Rb2Ni3S4 (Fmmm) / MACE-MPA-0 (machine-learned potential) / atomic volume: 23 Å³ per atom
CdHg2ZnS4 (I-42m), (100) facet, slab thickness = 5.7 Å / HISS+SOC / theoretical electronic band gap: 2.6 eV
Pt2SnBi (P-6m2), (11-20) facet, slab thickness = 8.5 Å / AM05 / vacuum work function: 4.2 eV
PdAuSn (I4mm), (110) surface, 10.0 Å film / LDA (remark: doubtful: it includes the strain energy of another functional's geometry) / γ_surf: 0.8 J/m^2
Sr2La3ScSn2O12 (R3) / HSE06 / atomic volume: 15 Å³ per atom
Pb2SnSSe2 (Imm2), (010) surface, 12.0 Å film / r2SCAN / CBM depth below vacuum: 3.2 eV
RuRh2Co2Al5 (Cm), (010) facet, slab thickness = 4.1 Å / HSE06 / vacuum work function: 4.7 eV
IrIn2O6 (Pnnm), neutral indium-site vacancy, 36 atoms/cell / SOGGA / DOS near EF (about ±0.4 eV): 0.527 states/eV per atom
Ag2Cu2Cd2SnGeSe8 (C2) / PBEsol / formation energy per atom: -0.3 eV/atom
Be2ZnCdSTe3 (C2) / HSE06 / excess enthalpy over a mechanical mixture of Pmm2 Be2Cd2STe3 and Pmm2 Be2Zn2STe3: 5.299 meV/atom
BaNi2Ga2 (I4/mmm), (100) facet, slab thickness = 8.3 Å / HSEsol / DOS near EF (about ±0.2 eV): 0.432 states/eV per atom
TiMnRuAl (F-43m), (110) surface, 8.4 Å film / PBEsol / DOS near EF (about ±0.2 eV): 0.903 states/eV per atom / spin polarization ratio near the Fermi energy: -38.67 % / largest single-site spin moment (m_max): 3.279 Bohr magnetons
MgPt4Zn3 (I4/mmm), cadmium dopant on a zinc site (next to 4 Mg and 8 Pt), sublattice concentration 1/15 / r2SCAN / substitutional energy: 0.6 eV
Pb6Se3STe2 (C2) / PBEsol / theoretical electronic band gap: 0.2 eV
B1 aluminum nitride, antimony dopant on an aluminum site, sublattice concentration 1/27 / OFR2 / substitutional energy: 8.9 eV
SrPt4Ga2Al (R-3m), sodium dopant on a strontium site, sublattice concentration 1/4 / r2SCAN+SOC (remark: doubtful: it includes the strain energy of another functional's geometry) / substitutional energy: 1.9 eV
Ag5SbS4 (Cmc21), magnesium dopant on an antimony site, sublattice concentration 1/4 / HSE06 (remark: doubtful: it includes the strain energy of another functional's geometry) / substitutional energy: -0.6 eV
Rb2SrSnTe4 (I-42m), (100) facet, slab thickness = 13.0 Å / PBEsol / CBM depth below vacuum: 4.0 eV
TmPd2In (Fm-3m), neutral Pd vacancy, 32-atom cell / PBEsol / DOS near EF (about ±0.4 eV): 2.141 states/eV per atom / spin polarization ratio near the Fermi energy: -76.17 % / net spin magnetisation per cell: 11.59 Bohr magnetons / largest single-site spin moment (m_max): 1.454 Bohr magnetons
Y4AsP2Se (P2/m), tellurium dopant on a selenium site, sublattice concentration 1/4 / PBEsol / DOS near EF (about ±0.4 eV): 0.231 states/eV per atom
HfZr5In4 (P4/mmm), (110) facet, slab thickness = 4.4 Å / PBEsol / theoretical electronic band gap: 0.0 eV
lautite (CuAsS) / BLYP / DOS near EF (about ±0.4 eV): 0.068 states/eV per atom
GaAlS3 (R32), neutral gallium-site vacancy, 40 atoms/cell / r2SCAN / theoretical largest eigenvalue gap in the neighborhood of the Fermi level: 1.749 eV / theoretical E_gap (HOMO-LUMO): 0.000 eV
In5GaAs6 (P3m1), phosphorus dopant on an arsenic site (site 6 of 6), sublattice concentration 1/18 / r2SCAN0 / theoretical largest eigenvalue gap in the neighborhood of the Fermi level: 1.280 eV / theoretical E_gap (HOMO-LUMO): 1.280 eV
CaAl2Te4 (Cccm), selenium dopant on a tellurium site (site 2 of 2), sublattice concentration 1/16 / SevenNet-l3i5 (machine-learned potential) / substitutional energy: -0.7 eV
Sc3Ru2Au (P4/mmm) / HSE06 / theoretical electronic band gap: 0.0 eV
A15 Zr3Au (Pm-3n), indium dopant on a gold site, sublattice concentration 1/8 / PET-MAD-S 1.6 (machine-learned potential) / substitutional energy: 0.4 eV
RuIr2NiAl4 (P4mm), neutral Ru-on-Ir antisite (14-fold site), 32-atom cell / TM / DOS near EF (about ±0.4 eV): 0.266 states/eV per atom
Co3Pt4Ni2, (100) slab, roughly 8 angstroms thick, using the ordered phase's crystallographic axes, outermost platinum atoms replaced by copper / r2SCAN / DOS near EF (about ±0.2 eV): 0.748 states/eV per atom / spin polarization ratio near the Fermi energy: -51.81 % / largest single-site spin moment (m_max): 2.182 Bohr magnetons
Y3PSe2 (P-3m1), (10-10) facet, slab thickness = 13.8 Å / r2SCAN / vacuum work function: 3.4 eV
TiN (titanium nitride) / SCAN / DOS near EF (about ±0.4 eV): 0.404 states/eV per atom
Cu2ZnSiS3Te (Cm) / LDA / CBM effective mass: 0.19 m₀